First-principles data

[revTPSS] Cu3NiTe2Se2 (Cmm2): electronic density of states near the Fermi level (within about 0.4 eV) = 0.742 states/eV per atom
[HISS] 1T'-TaTe2 (C2/m), La substituting for Ta (site 1 of 2), 1 in 9: electronic density of states near the Fermi level (within about 0.4 eV) = 0.371 states/eV per atom
[HISS] β-zirconium monosilicide, point defect Zn_{Si}, 1 out of 12: electronic density of states near the Fermi level (within about 0.4 eV) = 0.255 states/eV per atom
[r²SCAN+SOC] RbIn4 (I4/mmm): electronic density of states near the Fermi level (within about 0.4 eV) = 0.334 states/eV per atom
[DFT-LDA] Au5SnAs2 (Immm): electronic density of states near the Fermi level (within about 0.4 eV) = 0.390 states/eV per atom
[DFT (PBEsol)] CaPtP (#198), neutral point defect V_{P}, 24-atom host supercell (remark: doubtful: the average over energy may be far from the value at the Fermi level itself, and can even change the other way): electronic density of states near the Fermi level (within about 0.4 eV) = 0.444 states/eV per atom
[r²SCAN+SOC] ScHfZrZn₃ (#139): electronic density of states near the Fermi level (within about 0.4 eV) = 0.637 states/eV per atom
[r²SCAN+SOC] Sr₂Pd(001) surface (#62), 9.6 Å slab: electronic density of states near the Fermi level (within about 0.4 eV) = 0.646 states/eV per atom
[DFT (PBEsol)] TaMoN (#129), point defect Se_{N}, with 25% selenium: electronic density of states near the Fermi level (within about 0.4 eV) = 0.338 states/eV per atom
[DFT-LDA] MnFeZnAl (#47): electronic density of states near the Fermi level (within about 0.4 eV) = 0.714 states/eV per atom, spin polarization near the Fermi level = -36.26 %, largest on-site spin moment = 2.551 μB
[DFT (PBEsol)] Cu₂Co₂TiSnSe₈ (#12): electronic density of states near the Fermi level (within about 0.4 eV) = 0.481 states/eV per atom
[r2SCAN meta-GGA] Sn₃GeSi₁₀ (#8), point defect Bi_{Si} (site 9 of 10), 1 out of 50: electronic density of states near the Fermi level (within about 0.4 eV) = 0.121 states/eV per atom
[SOGGA] Sr₃PtGa₃Ge₂ (#157): electronic density of states near the Fermi level (within about 0.4 eV) = 0.418 states/eV per atom
[r2SCAN meta-GGA] Cr₃Co (#71): electronic density of states near the Fermi level (within about 0.4 eV) = 0.897 states/eV per atom, spin polarization near the Fermi level = 15.26 %, largest on-site spin moment = 1.557 μB
[DFT (PBEsol)] Zr6Co6Li2Ni (Immm): electronic density of states near the Fermi level (within about 0.4 eV) = 0.898 states/eV per atom, formation energy referenced to the Immm phases of Zr₂Co₂Li and Zr₂Co₂Ni = -1.634 meV atom⁻¹
[HSE06 hybrid DFT] Ti₅Ga₂N₃ (#166), point defect Sn_{Ti} (site 3 of 3), with 5% tin: electronic density of states near the Fermi level (within about 0.4 eV) = 0.310 states/eV per atom
[optB86b-vdW] Ru2CoNi3Al6 (P3m1), neutral Co vacancy, 48-atom cell: electronic density of states near the Fermi level (within about 0.4 eV) = 0.481 states/eV per atom
[HSE06 hybrid DFT] Sc₂IrO₆ (#136): electronic density of states near the Fermi level (within about 0.4 eV) = 0.265 states/eV per atom
[DFT (PBEsol)] CrMo₃B₄ (#8): electronic density of states near the Fermi level (within about 0.4 eV) = 0.517 states/eV per atom, formation energy referenced to the Cmcm phases of CrB and MoB = 30.24 meV atom⁻¹
[OFR2] TaIr₇ (#225), neutral point defect V_{Ta}, 32-atom host supercell: electronic density of states near the Fermi level (within about 0.4 eV) = 0.810 states/eV per atom
[vdW-DF2] SrCa2Zn2 (C2/m): electronic density of states near the Fermi level (within about 0.4 eV) = 0.870 states/eV per atom
[HSE06 hybrid DFT] PdGa4Al (I4/mcm) (remark: doubtful): electronic density of states near the Fermi level (within about 0.4 eV) = 0.210 states/eV per atom
[MS-PBEl] Y₆As₃TeS₂ (#12), neutral point defect V_{Y} (next to 3 As, 1 S and 2 Te), 36-atom host supercell: electronic density of states near the Fermi level (within about 0.4 eV) = 0.275 states/eV per atom
[r2SCAN meta-GGA] Au7Ag2 (P-31m), Zn substituting for Au (next to 6 Ag and 6 Au), 1 in 21 (remark: doubtful): electronic density of states near the Fermi level (within about 0.4 eV) = 0.280 states/eV per atom